Simulation summary

formula & symmetry & case & theory & result \\
\hline
RuPt intermetallic & #123 & +2.25% shear deformation between [001] and [100] & LDA & density of states within about 0.2 eV of the Fermi energy 1.301 states/eV per atom; ⟨v$_F$⟩ 4.959 10⁵ m/s; E(ε) − E(0) 5.023 meV/atom; shearing stress 5.057 GPa \\
Pd$_7$Cu intermetallic & #225 & - & EAM (force field) & lowest ω$_{opt}$(Γ) (< 0 if imaginary) 77.64 cm^-1 \\
LaCuF4 & P4/mmm & - & r²SCAN & electron effective mass m* 0.58 m0 \\
CaZrIrAl intermetallic & #216 & - & WC & Voigt–Reuss–Hill shear modulus 50.75 GPa; polycrystalline Young's modulus (Hill) 134.3 GPa; elastic stiffness coefficient c$_{11}$ 187.3 GPa; elastic stiffness coefficient c$_{12}$ 96.48 GPa; elastic stiffness coefficient c$_{44}$ 54.65 GPa \\